We ran DFT-PBEsol on HfSiC2 (P63mc) and found that its harmonic mean of the directional hole effective masses is 1.118 mₑ.

When ordered Sn0.125Si0.875C (#6) (biaxial ε∥ = +1.5%, (001) plane) is calculated with GFN1-xTB (tight binding), the harmonic mean of the directional hole effective masses is 1.270 mₑ, the ΔE vs. the undeformed cell is 7.464 meV atom⁻¹ and the mean in-plane stress σ∥ (positive = tensile) is 6.753 GPa.

We ran PW91 on LaYAl2O6 (#155) (biaxial ε∥ = +2.4%, (0001) plane) and found that its harmonic mean of the directional hole effective masses is 0.969 mₑ.

We ran DFT (LDA) on ordered Sn0.125Ge0.875Se (#8) (+2.4% biaxial strain parallel to (001), zero out-of-plane strain) and found that its harmonic mean of the directional hole effective masses is 0.394 mₑ, its ΔE vs. the undeformed cell is 8.621 meV atom⁻¹ and its mean in-plane stress σ∥ (positive = tensile) is 2.426 GPa.

We ran PBE+D3(BJ) on ordered WS1.75Se0.25 (#156) and found that its harmonic mean of the directional hole effective masses is 0.816 mₑ.

We ran RPBE on rock salt BaSe (under uniaxial strain of +1.2% in the [111] direction) and found that its harmonic mean of the directional hole effective masses is 0.497 mₑ.

We ran DFT-PBEsol on ordered Ga0.75Al0.25As0.75Sb0.25 (#8) (+1.6% [001] uniaxial strain, lateral dimensions fixed) (remark: doubtful: the gap is so narrow that the bands may be inverted) and found that its harmonic mean of the directional hole effective masses is 0.058 mₑ.

When AgSO3 (#11) is calculated with LDA+U, the harmonic mean of the directional hole effective masses is 2.341 mₑ.

We ran DFT-PBEsol on GeSi2N4 (R3m) and found that its harmonic mean of the directional hole effective masses is 0.843 mₑ.

We ran PBE+D3(BJ) on GaAl2B3N6 (#38) (remark: doubtful) and found that its harmonic mean of the directional hole effective masses is 0.862 mₑ.

We ran mBJ on Ag2CO3 (#194) (lattice parameters set to Na2CO3 values) (remark: doubtful) and found that its harmonic mean of the directional hole effective masses is 1.760 mₑ.

When Y2In2AlGaN6 (Pm) is calculated with DFT-PBE, the harmonic mean of the directional hole effective masses is 0.711 mₑ.

We ran DFT (r2SCAN) on InGaAlAs3 (Cm) (+1% uniaxial strain along [001]) and found that its harmonic mean of the directional hole effective masses is 0.152 mₑ.

We ran DFT-PBEsol on ordered PbS0.5Se0.5 (#160) and found that its harmonic mean of the directional hole effective masses is 0.542 mₑ.

We ran DFT-PBEsol on a two-dimensional (2D) nanosheet of SnZnS2 (remark: doubtful) and found that its harmonic mean of the directional hole effective masses is 0.306 mₑ.

When KLaSiS4 (#11) (+2.4% biaxial strain parallel to (001), zero out-of-plane strain) is calculated with DFT-PBEsol (remark: doubtful), the harmonic mean of the directional hole effective masses is 0.730 mₑ.

We ran DFT (LDA) on a sheet of GeS and found that its harmonic mean of the directional hole effective masses is 0.597 mₑ.

We ran DFT-PBEsol on LaLuAl2O6 (P4/mmm) (remark: doubtful) and found that its harmonic mean of the directional hole effective masses is 0.844 mₑ.

We ran DFT-PBEsol on ordered In0.5Al1.5O3 (#8) and found that its harmonic mean of the directional hole effective masses is 2.801 mₑ.

When ordered Mg0.2Zn0.8O (#12) (biaxial ε∥ = -1.5%, (001) plane) is calculated with r2SCAN+D4 (remark: doubtful), the harmonic mean of the directional hole effective masses is 0.878 mₑ.

When PbZrO3 (#99) is calculated with PW91, the harmonic mean of the directional hole effective masses is 0.584 mₑ.

When BiNbC2 (P63mc) (at 0.5 GPa) is calculated with DFT (LDA) (remark: doubtful: the gap is so narrow that the bands may be inverted), the harmonic mean of the directional hole effective masses is 0.340 mₑ.

When ordered K0.5Li0.5TaO3 (#146) is calculated with DFT-PBE (remark: doubtful), the harmonic mean of the directional hole effective masses is 1.947 mₑ.

We ran DFT-PBE on Ba2ZrTiO6 (Amm2) (+1% uniaxial strain along [100]) and found that its harmonic mean of the directional hole effective masses is 1.276 mₑ, its ΔE vs. the undeformed cell is 0.867 meV atom⁻¹ and its uniaxial tensile stress (negative in compression) is 2.026 GPa.